Calculated properties

Q: What does EAM (force field) give for Ta4W5 in P-3m1, #164?
A: The compression modulus is 249 GPa.

Task: estimate the PBEsol result for Nb6PdPt in Pm-3, #200.
Answer: compression modulus 215 GPa

Task: estimate the PBEsol result for Nb2CuC MAX phase.
Answer: compression modulus 192 GPa

Q: What does PBEsol give for CdHg4SSe4 in I-4m2, #119?
A: The compression modulus is 53 GPa.

Q: What does PBEsol give for Ag3SeO4F in P-43m?
A: The compression modulus is 73 GPa.

Q: What does MACE-MPA-0 (machine-learned potential) give for Na3TeO4Cl in P-43m, #215?
A: The compression modulus is 29 GPa.

Task: estimate the PET-MAD-S 1.6 (machine-learned potential) result for Li2Al2Se3Te in C2, #5.
Answer: compression modulus 35 GPa

Task: estimate the HSE06 result for Lu4Au3Li in P4/mmm, #123.
Answer: compression modulus 62 GPa

Q: What does PBEsol give for CsRbKIrBr6 in F-43m, #216?
A: The compression modulus is 18 GPa.

Task: estimate the PET-MAD-S 1.6 (machine-learned potential) result for La2AlSi2 in Immm, #71.
Answer: compression modulus 64 GPa

Q: What does SevenNet-0 (machine-learned potential) give for NbMo2Ru9 in P-3m1, #164?
A: The compression modulus is 271 GPa.

Task: estimate the r2SCAN result for zinc-blende beryllium selenide.
Answer: compression modulus 80 GPa
In experiments on it, the bulk modulus is 92.2 GPa.

Task: estimate the PBEsol result for SrSbS2Cl in C2/m, #12.
Answer: compression modulus 27 GPa

Task: estimate the SevenNet-l3i5 (machine-learned potential) result for MgBeZn2O4 in I-42m.
Answer: compression modulus 142 GPa

Task: estimate the PBEsol result for W2Nb2CN in P3m1, #156.
Answer: compression modulus 283 GPa

Task: estimate the PBEsol result for ZrTiAu in Imma, #74.
Answer: compression modulus 144 GPa

Task: estimate the PBEsol result for MgPdCuGe in F-43m, #216.
Answer: compression modulus 113 GPa

Task: estimate the PET-OMat-S+D3(BJ) (machine-learned potential) result for YAgSe2 in P-3m1.
Answer: compression modulus 67 GPa

Q: What does r2SCAN give for Sc2IrCu in Fm-3m?
A: The compression modulus is 136 GPa.

Q: What does PBEsol give for Ag2CoSn in P63/mmc, #194?
A: The compression modulus is 121 GPa.

Task: estimate the PBEsol result for ScZrV2P2 in I4mm, #107.
Answer: compression modulus 169 GPa

Task: estimate the r2SCAN result for MgNiGa in I4mm, #107.
Answer: compression modulus 90 GPa

Task: estimate the PBEsol result for TaTiN2 in P321, #150.
Answer: compression modulus 290 GPa

Task: estimate the SevenNet-l3i5 (machine-learned potential) result for SrIrO6I in P312, #149.
Answer: compression modulus 84 GPa

Q: What does PBEsol give for Nb7Mo in I4/mmm?
A: The compression modulus is 192 GPa.

Task: estimate the PET-OMat-S (machine-learned potential) result for Ba5SSe4 in Immm, #71.
Answer: compression modulus 36 GPa

Q: What does PBEsol give for KBaSb in P63/mmc, #194?
A: The compression modulus is 25 GPa.

Q: What does PET-OMat-S (machine-learned potential) give for Bi2OTe2 in Cmc21, #36?
A: The compression modulus is 25 GPa.

Q: What does PBEsol give for Ba2CuO2F in R-3m?
A: The compression modulus is 50 GPa.

Task: estimate the PBEsol result for YPd2As2 in P-3m1.
Answer: compression modulus 112 GPa

Task: estimate the PET-OMAD-S (machine-learned potential) result for PtCuPS2 in Cmc21, #36.
Answer: compression modulus 127 GPa

Task: estimate the PET-OMat-S (machine-learned potential) result for Ni6GeAs in P4/mmm.
Answer: compression modulus 182 GPa